First-principles data

Ir (iridium) (Fm-3m), Cl adatom on the (111) surface, (1×1) (332) vicinal, B step (close-packed, triangular microfacet), w = 12.5 Å, step-site Cl with 1 + 1 Ir neighbours (edge + terrace), Cl spacing along the step 8.1 Å by PBEsol (remark: not checked against measurements; on a coarse k-mesh; may be a saddle) -> site energy referenced to the most favourable position at the step 0.48 eV